Calculated properties

- CuLaMgZn (F-43m, cubic), in the MgScCuZn lattice: PBEsol N(E) within ~0.2 eV of EF 0.334 states/eV per atom, ⟨vF⟩ 5.052 10⁵ m/s, intraband plasma frequency ωp (isotropic average) 3.819 eV, mean ρ0 × λ over crystal directions 19.47 10⁻¹⁶ Ω m²
- AgCoMg2Zn2 (C2/m, monoclinic): r2SCAN+rVV10 N(E) within ~0.2 eV of EF 0.407 states/eV per atom
- Mo2NiRh (Pmmm, orthorhombic): LDA N(E) within ~0.2 eV of EF 0.783 states/eV per atom, ⟨vF⟩ 3.614 10⁵ m/s
- GeIrTa (P-6m2, hexagonal), in the HfIrGe lattice: HISS+SOC N(E) within ~0.2 eV of EF 0.153 states/eV per atom, ⟨vF⟩ 4.466 10⁵ m/s